BaGeTeO6 [P312], self-trapped hole (STH) by r²SCAN => polaron stabilization energy 0.95 eV, level position above the VBM 2.68 eV, lattice distortion energy 1.73 eV
1T-zirconium diselenide, self-trapped hole (STH) by r²SCAN+rVV10 (remark: no self-trapped carrier was found) => polaron stabilization energy 0.00 eV
BaMgAsF [P4/nmm], self-trapped electron by r²SCAN (remark: no self-trapped carrier was found) => polaron stabilization energy 0.00 eV
MgAl2Se4 [R-3m], self-trapped hole (STH) by r²SCAN+rVV10 => polaron stabilization energy 0.06 eV, level position above the VBM 0.54 eV, lattice distortion energy 0.48 eV